We ran a learned potential, which relaxed it where DFT didn't on KAg$_2$VO$_4$ (I$\bar{4}$2m) and found that its MLIP equilibrium volume V$_0$ is 15.11 A^3/atom, its energy of formation from structural optimisation using only a machine-learning force field is -1.555 eV/atom and its E$_{hull}$ (ML potential only, no DFT relaxation) is 4 meV per atom.
When Cs$_2$WO$_4$ (Fd$\bar{3}$m) is calculated with DFT (r2SCAN), the ρ is 5.38 g/cm3 and the cohesive energy (E$_{coh}$) is 5.25 eV/atom.